Calculated properties

| formula | system | functional | remark | result |
|---|---|---|---|---|
| a-InGaZnO4 (cooling rate 3 K/ps) | Ga atom (neighbours O at 1.82, 1.85 and 1.94 Å; nearest metal Zn at 2.84 Å; 1.83 Å from the defect) with the most spin in its sphere at an O vacancy holding one H (charge 0; as H on metal; the missing O was bonded to 1 In, 1 Ga and 2 Zn; nearest metals Ga at 1.8 Å, Zn at 2.1 Å, In at 2.4 Å, Zn at 2.5 Å and Ga at 3.5 Å) | r2SCAN | a learned potential made the glass; it may ionize in a larger cell; this form is never the stable one in HSE06 | s-projected atomic spin population (PAW sphere) 0.082 electrons; atomic p spin population (PAW sphere) 0.095 electrons; d-orbital spin population in the atom's PAW sphere 0.012 electrons |
| amorphous Ga-Zn oxide (Ga:Zn = 1:5) | Zn atom (neighbours O at 1.97, 1.98, 2.01 and 2.04 Å; H at 1.82 Å; nearest metal Zn at 2.82 Å; 1.82 Å from the defect) at interstitial H (charge 0; as H on metal; nearest metals Zn at 1.8 Å, Zn at 1.8 Å, Zn at 2.7 Å, Zn at 2.9 Å and Zn at 2.9 Å) | r2SCAN | a learned potential made the glass; this form is never the stable one in HSE06 | s-projected atomic spin population (PAW sphere) -0.010 electrons; atomic p spin population (PAW sphere) -0.002 electrons; d-orbital spin population in the atom's PAW sphere 0.075 electrons |
| amorphous In-Ga oxide (In:Ga = 1:2) | In atom (neighbours O at 2.14, 2.17, 2.18, 2.19, 2.24 and 2.32 Å; nearest metal Ga at 3.10 Å; 4.77 Å from the defect) at an O vacancy holding one H (charge 0; as H on metal; the missing O was bonded to 2 In and 1 Ga; nearest metals Ga at 1.6 Å, In at 2.2 Å, In at 2.7 Å, Ga at 3.1 Å and Ga at 3.4 Å) | r2SCAN | a learned potential made the glass; this form is never the stable one in HSE06 | s-projected atomic spin population (PAW sphere) 0.003 electrons; atomic p spin population (PAW sphere) 0.002 electrons; d-orbital spin population in the atom's PAW sphere 0.001 electrons |
| amorphous In-Ga-Zn-O (In:Ga:Zn = 1:3:2) | O atom (neighbours Ga at 1.90 Å (which has 3 O), Ga at 1.93 Å (4 O), Zn at 2.11 Å (4 O), Ga at 2.21 Å (5 O); 2.8 Å from the defect) at an O vacancy (charge +1; the missing O was bonded to 1 Ga and 3 Zn; nearest metals Zn at 1.4 Å, Ga at 1.6 Å, Ga at 3.2 Å, Zn at 3.2 Å and Ga at 3.6 Å) | HSE06 on r2SCAN geometries | a learned potential made the glass; this form is never the stable one in HSE06 | s-projected atomic spin population (PAW sphere) 0.004 electrons; atomic p spin population (PAW sphere) 0.048 electrons |
| amorphous In-Ga-Zn-O (In:Ga:Zn = 1:1:2) | In atom (neighbours O at 2.02, 2.03, 2.09 and 2.13 Å; nearest metal Zn at 3.19 Å; 5.48 Å from the defect) at an O vacancy holding one H (charge 0; as H on metal; the missing O was bonded to 1 Ga and 3 Zn; nearest metals Zn at 1.8 Å, Ga at 1.8 Å, Zn at 2.9 Å, Zn at 3.4 Å and Zn at 3.4 Å) | LAK on r2SCAN geometries | a learned potential made the glass; this form is never the stable one in HSE06 | s-projected atomic spin population (PAW sphere) 0.001 electrons; atomic p spin population (PAW sphere) 0.001 electrons; d-orbital spin population in the atom's PAW sphere 0.000 electrons |
| amorphous In-Ga-Zn-O (In:Ga:Zn = 1:3:6) | Ga atom (neighbours O at 1.85, 1.86, 1.88 and 1.89 Å; nearest metal Ga at 2.95 Å; 5.09 Å from the defect) at an O vacancy holding one H (charge 0; as H on metal; the missing O was bonded to 1 Ga and 3 Zn; nearest metals Zn at 1.5 Å, Ga at 2.1 Å, Zn at 2.6 Å, Zn at 3.1 Å and Ga at 3.2 Å) | LAK on r2SCAN geometries | a learned potential made the glass; this form is never the stable one in HSE06 | s-projected atomic spin population (PAW sphere) 0.001 electrons; atomic p spin population (PAW sphere) 0.001 electrons; d-orbital spin population in the atom's PAW sphere 0.001 electrons |
| amorphous In-Zn oxide (In:Zn = 1:3) | In atom (neighbours O at 2.12, 2.19, 2.20, 2.20, 2.24 and 2.33 Å; nearest metal Zn at 2.96 Å; 4.71 Å from the defect) at an O vacancy holding two H (charge +1; as two H on metals; the missing O was bonded to 4 Zn; nearest metals Zn at 1.7 Å, Zn at 2.0 Å, Zn at 2.5 Å, Zn at 3.2 Å and Zn at 3.5 Å) | r2SCAN | a learned potential made the glass; the structure isn't a minimum in HSE06; this form is never the stable one in HSE06 | s-projected atomic spin population (PAW sphere) -0.001 electrons; atomic p spin population (PAW sphere) -0.001 electrons; d-orbital spin population in the atom's PAW sphere 0.000 electrons |
| amorphous-phase Ga2O3 | Ga atom (neighbours O at 1.81, 1.87, 1.90, 1.97 and 2.21 Å; nearest metal Ga at 2.81 Å; 4.44 Å from the defect) at an O vacancy (charge +1; the missing O was bonded to 3 Ga; nearest metals Ga at 1.7 Å, Ga at 2.3 Å, Ga at 3.1 Å, Ga at 3.3 Å and Ga at 3.6 Å) | LAK on r2SCAN geometries | a learned potential made the glass; this form is never the stable one in HSE06 | s-projected atomic spin population (PAW sphere) 0.003 electrons; atomic p spin population (PAW sphere) -0.001 electrons; d-orbital spin population in the atom's PAW sphere 0.002 electrons |
| a-InGaO (In:Ga = 1:5) | Ga atom (neighbours O at 1.86, 1.88, 1.94, 1.97 and 2.25 Å; nearest metal Ga at 3.02 Å; 4.72 Å from the defect) at an O vacancy (charge +1; the missing O was bonded to 1 In and 2 Ga; nearest metals Ga at 1.7 Å, In at 1.9 Å, Ga at 2.3 Å, Ga at 3.2 Å and Ga at 3.4 Å) | HSE06 on r2SCAN geometries | a learned potential made the glass; this form is never the stable one in HSE06 | s-projected atomic spin population (PAW sphere) 0.003 electrons; atomic p spin population (PAW sphere) 0.003 electrons; d-orbital spin population in the atom's PAW sphere 0.001 electrons |
| a-InGaO (In:Ga = 1:1) | Ga atom (neighbours O at 1.87, 1.88, 1.97 and 2.16 Å; nearest metal Ga at 2.64 Å; 1.68 Å from the defect) with the most spin in its sphere at an O vacancy (charge +1; the missing O was bonded to 1 In and 2 Ga; nearest metals Ga at 1.7 Å, Ga at 2.0 Å, In at 2.3 Å, In at 3.5 Å and In at 3.5 Å) | LAK on r2SCAN geometries | a learned potential made the glass; this form is never the stable one in HSE06 | s-projected atomic spin population (PAW sphere) 0.076 electrons; atomic p spin population (PAW sphere) 0.075 electrons; d-orbital spin population in the atom's PAW sphere 0.009 electrons |
| amorphous In-Ga-Zn oxide (In:Ga:Zn = 5:1:6) | Ga atom (neighbours O at 1.80, 1.82 and 1.86 Å; nearest metal Zn at 3.03 Å; 1.72 Å from the defect) with the most spin in its sphere at an O vacancy (charge +1; the missing O was bonded to 1 In, 1 Ga and 2 Zn; nearest metals Ga at 1.7 Å, Zn at 1.8 Å, Zn at 2.0 Å, In at 2.6 Å and Zn at 3.3 Å) | LAK on r2SCAN geometries | a learned potential made the glass; this form is never the stable one in HSE06 | s-projected atomic spin population (PAW sphere) 0.031 electrons; atomic p spin population (PAW sphere) 0.063 electrons; d-orbital spin population in the atom's PAW sphere 0.013 electrons |
| amorphous In-Ga-Zn oxide (In:Ga:Zn = 1:1:4) | In atom (neighbours O at 2.08, 2.09, 2.13, 2.15 and 2.15 Å; nearest metal Zn at 2.88 Å; 4.83 Å from the defect) at an O vacancy (charge +1; the missing O was bonded to 1 In and 2 Zn; nearest metals Zn at 1.6 Å, Zn at 1.7 Å, Zn at 2.7 Å, In at 3.0 Å and In at 3.1 Å) | LAK on r2SCAN geometries | a learned potential made the glass; it may ionize in a larger cell; this form is never the stable one in HSE06 | s-projected atomic spin population (PAW sphere) 0.002 electrons; atomic p spin population (PAW sphere) 0.001 electrons; d-orbital spin population in the atom's PAW sphere 0.000 electrons |
| amorphous In-Ga-Zn-O (In:Ga:Zn = 1:4:1) | Ga atom (neighbours O at 1.90, 1.90, 1.94, 1.95 and 1.95 Å; nearest metal Ga at 2.89 Å; 4.53 Å from the defect) at an O vacancy (charge +1; the missing O was bonded to 1 In, 2 Ga and 1 Zn; nearest metals Ga at 1.7 Å, Zn at 2.0 Å, Ga at 2.3 Å, In at 2.4 Å and Ga at 3.5 Å) | LAK on r2SCAN geometries | a learned potential made the glass; this form is never the stable one in HSE06 | s-projected atomic spin population (PAW sphere) 0.003 electrons; atomic p spin population (PAW sphere) 0.003 electrons; d-orbital spin population in the atom's PAW sphere 0.001 electrons |
| amorphous In-Ga-Zn-O (In:Ga:Zn = 4:1:1) | In atom (neighbours O at 2.05, 2.07, 2.12 and 2.26 Å; nearest metal Ga at 3.07 Å; 2.07 Å from the defect) at an O vacancy (charge +1; the missing O was bonded to 4 In; nearest metals In at 1.8 Å, In at 2.1 Å, In at 2.2 Å, In at 2.6 Å and In at 3.6 Å) | r2SCAN | a learned potential made the glass; this form is never the stable one in HSE06 | s-projected atomic spin population (PAW sphere) 0.022 electrons; atomic p spin population (PAW sphere) 0.025 electrons; d-orbital spin population in the atom's PAW sphere 0.011 electrons |